{"formula": "Zr6CN5", "sg": "P4/mmm", "xc": "WC", "average DOS within approximately ±0.4 eV of the Fermi level [states/eV per atom]": 0.300}
{"formula": "ordered BaTe0.25Se0.75", "sg": "No. 166", "xc": "GGA-PBEsol", "hole eff. mass (directional harmonic avg.) [m₀]": 0.551, "shear modulus (VRH average) [GPa]": 21.39, "Hill Young's modulus E_H [GPa]": 54.02, "c11 [GPa]": 64.69, "c12 [GPa]": 20.61}